DFT results

PBEsol gives Zn2SSe (space group Pmc21) a formation energy of -0.73 eV atom⁻¹.
GW (G₀W₀@PBE) gives In2GaP3 (space group Imm2) a calculated direct gap Eg,dir of 1.544 eV.
rigid-ion Morse (force field) predicts that Zr2SrBaO6 (space group Amm2) (remark: doubtful; without LO-TO splitting) has a highest Γ-point phonon frequency of 871 cm-1.
LAK predicts that SnPbBi2O6 (space group R-3) has a calculated direct gap Eg,dir of 2.042 eV.
r2SCAN gives tetragonal BaTiO3 (space group P4mm) (+1% uniaxial strain along [100]) a calculated energy gap of 2.22 eV. In experiments on unstrained BaTiO3 (tetragonal, P4mm), the band gap is 3.2 eV (approximate).
PBEsol gives AlGa2YN4 (space group Pm) a directional harmonic mean hole mass ⟨1/mh*⟩⁻¹ of 1.742 m_0.
HSEsol gives Ba2AsTaO6 (space group Fm-3m) a calculated energy gap of 3.24 eV.
MACE-MPA-0+D3(BJ) (machine-learned potential) predicts that ZrGeO4 (space group I-4m2) has a c44 of 45.26 GPa, a Hill-averaged Poisson ratio of 0.358, an isotropic aggregate VP of 7.008 km/s, a S-wave velocity of the polycrystalline material of 3.294 km/s and a Debye temperature from elastic constants of 472.2 K.
PBEsol predicts that a 2D sheet of GeInSbTe4 (remark: doubtful: the gap is so narrow that the bands may be crossed or inverted) has a calculated energy gap of 0.13 eV.
CHGNet 0.3.0+D3(BJ) (machine-learned potential) gives Sc3In2AlN6 (space group P3m1) (+0.75% biaxial strain in the (0001) plane) a volume of 11.2 A^3/atom.
PBEsol0 predicts that PbCdSe2 (space group P3m1) has a calculated direct gap Eg,dir of 2.808 eV.
PBEsol gives BaHfO2S (space group P4/mmm) a crystallographic density Dx of 7.061 g/cm3, a mean nearest-neighbour distance of 2.364 Å, a lattice parameter a of 4.216 Å, a unit-cell parameter c of 5.025 Å and a mean distance between the hafnium site and the 4 closest atoms of 2.108 Å.
PBE0 predicts that Hg5SSe2Te2 (space group Imm2) (remark: doubtful: the k-points may have missed a band edge, or a crossing of bands) has a calculated direct gap Eg,dir of 0.286 eV.
SCAN predicts that AlCu3Pd3Fe (space group P-4m2) has a density of electronic states g(E) within roughly 0.2 eV on either side of the Fermi level of 0.519 states/eV per atom, a spin polarisation in the vicinity of the Fermi level of -55.02 % and a maximum local spin moment of 3.364 μB.
PBEsol+SOC gives zinc-blende BeS (space group F-43m) a calculated direct gap Eg,dir of 5.510 eV.
GW (G₀W₀@PBE) predicts that zinc-blende ZnSe (space group F-43m) has a calculated energy gap of 2.29 eV. Experimentally, it has a band gap of 2.67 eV (cubic, 300 K).
PBEsol predicts that rock-salt ScN has a Hill-averaged Poisson ratio of 0.189, an isotropic aggregate VP of 10.02 km/s, a S-wave velocity of the polycrystalline material of 6.202 km/s and a Debye temperature from elastic constants of 912.2 K. As measured, it has a Debye temperature of 721 K.
LDA gives AlBAs2 (space group Cm) a calculated energy gap of 0.00 eV.
optB88-vdW gives ReSSe (space group P-3m1) (remark: without LO-TO splitting) a highest Γ-point phonon frequency of 376 cm-1.
PBEsol predicts that SnZrPb2O6 (space group P4mm) ((100) in-plane biaxial strain of -0.75%) has a unit-cell parameter c of 8.232 Å, a crystallographic density Dx of 8.578 g/cm3, a mean nearest-neighbour distance of 2.136 Å, a distance from zirconium to the closest atom in its first coordination shell of 1.999 Å, a distance from Zr to its farthest first-shell neighbor of 2.166 Å and a strain perpendicular to the (100) plane of 0.514 %.
MACE-MPA-0 (machine-learned potential) gives NbFeBa2O6 (space group P4/mmm) ((001) in-plane biaxial strain of +0.75%) a volume of 14.1 A^3/atom.
r2SCAN gives NiFeSb (space group F-43m) (remark: not the ground state) a volume of 16.6 A^3/atom.
PBEsol predicts that LiBGeO4 (space group I-4) (+2.4% biaxial strain in (001), no Poisson relaxation) has an electron effective mass of 0.58 m_0.
MACE-MPA-0 (machine-learned potential) gives SnRuSr2O6 (space group P4/mcc) a formation energy of -2.11 eV atom⁻¹.